First-principles data

## deprotonation of aqueous C6H5O2⁻ to give C6H4O2²⁻ and H⁺, ligand, in any protonation state: catecholate
PBE0-D3(BJ)/SMD//B3LYP-D4 with 12 explicit outer waters results
remark: the method's mean absolute error on like measurements is 1.6 log units
pKa at 25 °C: 11.1

## solution-phase equilibrium [Fe(C4H4O6)(H2O)4]⁺ ⇄ [Fe(C4H3O6)(H2O)3] + H⁺ + H2O (solvent: water), ligand, in any protonation state: L-tartrate
LC-ωPBE-D3(BJ)/SMD//B3LYP-D4 with no outer waters and a literature proton hydration energy results
remark: the same calculation in ωB97M-V/SMD missed its lab check; the method's mean absolute error on like measurements is 4.1 log units
pKa at 25 °C: -0.4

## reaction C5H10NO2⁺(aq) ⇌ C5H9NO2(aq) + H⁺(aq), ligand, in any protonation state: L-prolinate
r²SCAN-D4/SMD//B3LYP-D4 with 12 explicit outer waters results
remark: the method's mean absolute error on like measurements is 2.0 log units
pKa at 25 °C: -0.9

## the aqueous equilibrium [Pd(C2H3N3)(H2O)3]²⁺ ⇌ [Pd(C2H3N3)(OH)(H2O)2]⁺ + H⁺, ligand, in any protonation state: 1,2,4-triazole
PBE0-D3(BJ)/SMD//B3LYP-D4 with no outer waters and a literature proton hydration energy results
remark: the same calculation in ωB97M-V/SMD missed its lab check; the method's mean absolute error on like measurements is 4.1 log units
pKa at 25 °C: 1.6

## the aqueous equilibrium [TeO(HO2)(OH)4]⁻ ⇌ [TeO2(HO2)(OH)3]²⁻ + H⁺, ligand, in any protonation state: peroxide
ωB97M-V/SMD//B3LYP-D4 with 12 explicit outer waters plus a DLPNO-CCSD(T) correction found without them results
remark: the same calculation in ωB97M-V/SMD missed its lab check; the method's mean absolute error on like measurements is 1.9 log units
pKa at 25 °C: 9.7

## reaction C3H8NO2⁺(aq) ⇌ C3H7NO2(aq) + H⁺(aq), ligand, in any protonation state: L-alaninate
PBE0-D3(BJ)/SMD//B3LYP-D4 with 12 explicit outer waters results
remark: the method's mean absolute error on like measurements is 1.6 log units
pKa at 25 °C: 1.0

## H⁺ release from [Mn(NH3)(H2O)5]³⁺ to form [Mn(NH3)(OH)(H2O)4]²⁺ in aqueous solution
r²SCAN-D4/SMD//B3LYP-D4 with 12 explicit outer waters results
remark: the same calculation in ωB97M-V/SMD missed its lab check; the method's mean absolute error on like measurements is 2.6 log units; a structure keeps a stray imaginary mode
pKa at 25 °C: -0.9

## solution-phase equilibrium [Pb(H2PO4)(H2O)4]⁺ ⇄ [Pb(HPO4)(H2O)3] + H⁺ + H2O (solvent: water), ligand, in any protonation state: phosphate
PBE0-D3(BJ)/SMD//B3LYP-D4 with no outer waters and a literature proton hydration energy results
remark: the same calculation in ωB97M-V/SMD missed its lab check; the method's mean absolute error on like measurements is 4.1 log units
pKa at 25 °C: 3.7

## solution-phase equilibrium [Ni(C2H7O7P2)(H2O)5]⁺ ⇄ [Ni(C2H6O7P2)(H2O)4] + H⁺ + H2O (solvent: water), ligand, in any protonation state: 1-hydroxyethane-1,1-diphosphonate
r²SCAN-D4/SMD//B3LYP-D4 with 12 explicit outer waters results
remark: the same calculation in ωB97M-V/SMD missed its lab check; the method's mean absolute error on like measurements is 2.6 log units
pKa at 25 °C: -2.4

## aqueous equilibrium [SiF(OH)4]⁻ ⇌ [SiO2F(OH)]²⁻ + H2O + H⁺
ωB97M-V/SMD//B3LYP-D4 with no outer waters and a literature proton hydration energy results
remark: this method missed its lab check; the method's mean absolute error on like measurements is 4.1 log units
pKa at 25 °C: 21.1
standard Gibbs energy of reaction at 25 °C: 120.6 kJ/mol

## dissociation of aqueous [Cr(H2PO4)(H2O)5]²⁺ into [Cr(HPO4)(H2O)5]⁺ and H⁺, ligand, in any protonation state: phosphate
r²SCAN-D4/SMD//B3LYP-D4 with no outer waters and a literature proton hydration energy results
remark: the same calculation in ωB97M-V/SMD missed its lab check; the method's mean absolute error on like measurements is 4.0 log units
pKa at 25 °C: -3.1

## the aqueous equilibrium [Zr(C2O4)(OH)2(H2O)3] ⇌ [Zr(C2O4)(OH)3(H2O)]⁻ + H2O + H⁺, ligand, in any protonation state: oxalate
ωB97M-V/SMD//B3LYP-D4 with no outer waters and a literature proton hydration energy results
remark: this method missed its lab check; the method's mean absolute error on like measurements is 4.1 log units
pKa at 25 °C: 1.2
standard Gibbs energy of reaction at 25 °C: 7.1 kJ/mol

## dissociation of aqueous [Ru(HSO4)(H2O)5]²⁺ into [Ru(SO4)(H2O)5]⁺ and H⁺, ligand, in any protonation state: sulfate
LC-ωPBE-D3(BJ)/SMD//B3LYP-D4 with no outer waters and a literature proton hydration energy results
remark: the same calculation in ωB97M-V/SMD missed its lab check; the method's mean absolute error on like measurements is 4.1 log units
pKa at 25 °C: -9.2

## dissociation of aqueous [Pd(NH3)3(H2O)]²⁺ into [Pd(NH3)3(OH)]⁺ and H⁺
ωB97M-V/C-PCM//B3LYP-D4 with no outer waters and a literature proton hydration energy results
remark: the same calculation in ωB97M-V/SMD missed its lab check
pKa at 25 °C: 3.4

## dissociation of aqueous [Ru(OH)(H2O)5]²⁺ into [Ru(OH)2(H2O)4]⁺ and H⁺
ωB97M-V/C-PCM//B3LYP-D4 with no outer waters and a literature proton hydration energy results
remark: the same calculation in ωB97M-V/SMD missed its lab check
pKa at 25 °C: -5.2

## solution-phase equilibrium [Ni(C5H7O2)(H2O)4]⁺ ⇄ [Ni(C5H7O2)(OH)(H2O)3] + H⁺ (solvent: water), ligand, in any protonation state: acetylacetonate
r²SCAN-D4/SMD//B3LYP-D4 with 12 explicit outer waters results
remark: the same calculation in ωB97M-V/SMD missed its lab check; the method's mean absolute error on like measurements is 2.6 log units
pKa at 25 °C: 4.7

## reaction [VO(O2)(OH)2]⁻(aq) ⇌ [VO2(O2)(OH)]²⁻(aq) + H⁺(aq), ligand, in any protonation state: peroxide
ωB97M-V/SMD//B3LYP-D4 with no outer waters and a literature proton hydration energy results
remark: this method missed its lab check; the method's mean absolute error on like measurements is 4.1 log units
pKa at 25 °C: 10.1
standard Gibbs energy of reaction at 25 °C: 57.6 kJ/mol

## H⁺ release from [Ni(H2O)6]³⁺ to form [Ni(OH)(H2O)5]²⁺ in aqueous solution
LC-ωPBE-D3(BJ)/SMD//B3LYP-D4 with no outer waters and a literature proton hydration energy results
remark: the same calculation in ωB97M-V/SMD missed its lab check; the method's mean absolute error on like measurements is 4.1 log units; a ligand is largely a radical, so the oxidation state is only formal
pKa at 25 °C: -16.0

## aqueous equilibrium C2H6O7P2²⁻ ⇌ C2H5O7P2³⁻ + H⁺, ligand, in any protonation state: 1-hydroxyethane-1,1-diphosphonate
PBE0-D3(BJ)/SMD//B3LYP-D4 with 12 explicit outer waters results
remark: the method's mean absolute error on like measurements is 1.6 log units
pKa at 25 °C: 5.8

## aqueous equilibrium [La(H2O)9]³⁺ ⇌ [La(OH)(H2O)7]²⁺ + H2O + H⁺
r²SCAN-D4/SMD//B3LYP-D4 with 12 explicit outer waters results
remark: the same calculation in ωB97M-V/SMD missed its lab check; the method's mean absolute error on like measurements is 2.6 log units
pKa at 25 °C: 7.0

## acid dissociation [Fe(C2HO4)(H2O)5]²⁺ ⇌ [Fe(C2O4)(H2O)4]⁺ + H2O + H⁺ in water, ligand, in any protonation state: oxalate
ωB97M-V/SMD//B3LYP-D4 with 12 explicit outer waters results
remark: this method missed its lab check; the method's mean absolute error on like measurements is 1.6 log units
pKa at 25 °C: -2.2
standard Gibbs energy of reaction at 25 °C: -12.6 kJ/mol

## acid ionization [Sn(HO2)(OH)3(H2O)2](aq) ⇌ H⁺(aq) + [Sn(HO2)(OH)4(H2O)]⁻(aq), ligand, in any protonation state: peroxide
PBE0-D3(BJ)/SMD//B3LYP-D4 with 12 explicit outer waters results
remark: the same calculation in ωB97M-V/SMD missed its lab check; the method's mean absolute error on like measurements is 2.2 log units
pKa at 25 °C: 3.6

## the aqueous equilibrium [Cu(NH3)(H2O)4]²⁺ ⇌ [Cu(NH3)(OH)(H2O)3]⁺ + H⁺
PBE0-D3(BJ)/SMD//B3LYP-D4 with 12 explicit outer waters results
remark: the same calculation in ωB97M-V/SMD missed its lab check; the method's mean absolute error on like measurements is 2.2 log units; a structure keeps a stray imaginary mode
pKa at 25 °C: 5.0

## acid dissociation [Sr(H2O)9]²⁺ ⇌ [Sr(OH)(H2O)7]⁺ + H2O + H⁺ in water
ωB97M-V/SMD//B3LYP-D4 with 12 explicit outer waters results
remark: this method missed its lab check; the method's mean absolute error on like measurements is 1.6 log units
pKa at 25 °C: 14.3
standard Gibbs energy of reaction at 25 °C: 81.6 kJ/mol